{"formula": "monoclinic Sc₄CN", "sg": "P2/m, no. 10", "case": "neutral Sc vacancy (next to 1 C and 2 N), 24-atom cell", "xc": "r2SCAN", "DOS within ~0.4 eV of E_F [states/eV per atom]": 0.685}
{"formula": "TaWMoSi6", "sg": "I4mm", "case": "neutral Si vacancy (next to 4 Mo, 5 Si and 1 W), 36-atom cell", "xc": "r2SCAN-L", "DOS within ~0.4 eV of E_F [states/eV per atom]": 0.321}
{"formula": "Ca2Ir2O7", "sg": "I41/amd", "xc": "PBEsol", "DOS within ~0.4 eV of E_F [states/eV per atom]": 0.649}
{"formula": "Zr₃AlC₂ MAX phase", "xc": "r2SCAN+SOC", "DOS within ~0.4 eV of E_F [states/eV per atom]": 0.268}
{"formula": "mitrofanovite Pt₃Te₄", "sg": "R3̄m, no. 166", "case": "Te-site I (site 2 of 2), 1 in 16", "xc": "r2SCAN", "DOS within ~0.4 eV of E_F [states/eV per atom]": 0.324}
{"formula": "trigonal Ti₃Mo₂Si₃C₈", "sg": "P3m1, no. 156", "case": "Si-site Ga (site 1 of 3), 11.1% Ga", "xc": "LDA", "DOS within ~0.4 eV of E_F [states/eV per atom]": 0.349}
{"formula": "Mo2FeB2", "sg": "P4/mbm", "xc": "PBEsol+SOC", "DOS within ~0.4 eV of E_F [states/eV per atom]": 0.553, "highest spin moment of any atom [Bohr magnetons]": 1.594, "largest orbital moment magnitude on any atom [Bohr magnetons]": 0.054}
{"formula": "tetragonal YCu₄Al₂", "sg": "I4/mmm, no. 139", "xc": "mBEEF", "DOS within ~0.4 eV of E_F [states/eV per atom]": 0.349}
{"formula": "tetragonal HfRu₂In", "sg": "P4/mmm, no. 123", "case": "neutral Hf vacancy, 32-atom cell", "xc": "HSE06", "DOS within ~0.4 eV of E_F [states/eV per atom]": 0.473}
{"formula": "B19 TiPd", "xc": "PBEsol", "DOS within ~0.4 eV of E_F [states/eV per atom]": 1.174}
{"formula": "hexagonal Nb₃Te₄", "sg": "P6₃/m, no. 176", "case": "Te-site Se (6-fold site), 1 in 16", "xc": "r2SCAN+rVV10+SOC", "DOS within ~0.4 eV of E_F [states/eV per atom]": 0.397}
{"formula": "trigonal BaAlP₂O₈", "sg": "P3̄m1, no. 164", "xc": "rev-vdW-DF2", "DOS within ~0.4 eV of E_F [states/eV per atom]": 0.505}
{"formula": "cubic Laves phase LaFe₂", "case": "neutral Fe vacancy, 24-atom cell", "xc": "optPBE-vdW", "DOS within ~0.4 eV of E_F [states/eV per atom]": 1.198, "electron spin polarization in an energy window around E_F [%]": -45.56, "cell spin magnetic moment [Bohr magnetons]": 27.39, "highest spin moment of any atom [Bohr magnetons]": 2.146}
{"formula": "trigonal CaIn₂Ge₂", "sg": "P3̄m1, no. 164", "xc": "HSE06", "DOS within ~0.4 eV of E_F [states/eV per atom]": 0.092}
{"formula": "cubic Sr₃AlO", "sg": "Pm3̄m, no. 221", "case": "O-site N, 1 in 8", "xc": "r2SCAN", "DOS within ~0.4 eV of E_F [states/eV per atom]": 0.682}
{"formula": "hP12-WB2", "sg": "P63/mmc", "xc": "LDA", "DOS within ~0.4 eV of E_F [states/eV per atom]": 0.263}
{"formula": "Rh3Co7", "sg": "P-6m2", "xc": "HSE03", "remark": "doubtful: the cell isn't fully relaxed", "DOS within ~0.4 eV of E_F [states/eV per atom]": 0.409, "electron spin polarization in an energy window around E_F [%]": -22.36, "highest spin moment of any atom [Bohr magnetons]": 2.300}
{"formula": "Ga4N2PAs", "sg": "Cm", "xc": "LDA", "DOS within ~0.4 eV of E_F [states/eV per atom]": 0.101}
{"formula": "tetragonal WMo₂Cr", "sg": "P4mm, no. 99", "xc": "SCAN+rVV10", "DOS within ~0.4 eV of E_F [states/eV per atom]": 0.560}
{"formula": "cubic Ta₃Pd", "sg": "Pm3̄n, no. 223", "case": "neutral Ta vacancy, 32-atom cell", "xc": "PBEsol", "DOS within ~0.4 eV of E_F [states/eV per atom]": 0.861}
{"formula": "rhombohedral La₆Ir₂CoAu", "sg": "R3, no. 146", "xc": "r2SCAN+rVV10", "DOS within ~0.4 eV of E_F [states/eV per atom]": 0.764}
{"formula": "bcc V", "xc": "HSEsol", "DOS within ~0.4 eV of E_F [states/eV per atom]": 1.281}
{"formula": "trigonal ZrPt₂Se₄Te₂", "sg": "P3m1, no. 156", "xc": "PBEsol", "DOS within ~0.4 eV of E_F [states/eV per atom]": 0.272}
{"formula": "monoclinic In₄Al₂N₃P₃", "sg": "Cm, no. 8", "xc": "LDA", "DOS within ~0.4 eV of E_F [states/eV per atom]": 0.108}